DFT results

* InGaZnO4 in the amorphous state, O atom (bonded to 1 In, 1 Ga and 2 Zn; 3.99 Å from the defect) at interstitial H (charge -1; as a hydroxyl; nearest metals In at 2.5 Å, Ga at 2.6 Å, Ga at 2.7 Å, In at 2.8 Å and Ga at 2.9 Å): HSE06 on r2SCAN geometries (remark: such values missed their lab check; a learned potential made the glass; metals trap two of the electrons, and in HSE06 such forms are almost never as stable as charge +1) ¹⁷O quadrupole coupling C_Q (eQV_zz/h) -2.76 MHz